c-C(CHCH)CHCHCHCHCH/Ru(10-11) / rev-vdW-DF2 / shortest C–Ru bond length between adsorbate and surface 2.06 angstrom / longest C–C bond in the adsorbed species 1.46 angstrom